Computed values

According to transition-state theory on r2SCAN+rVV10, the reaction As-As + HF → As-F + H-As of one molecule with one As-As bond in amorphous phase of As2Se3 (d(As–As) = 2.57 Å, site selected for a low-lying TS, attacked As (2 Se + 1 As), leaving As (2 Se + 1 As, at 93° and 104° to the bond)) (remark: not checked against measurements; a learned potential made the glass; other bonds change too; the highest of 2 saddles; rough, as the saddle's unstable mode wasn't resolved; no tunnelling or back reaction) has a lg A at 900 °C (prefactor A in s⁻¹, incl. ZPVE contribution) of 12.1.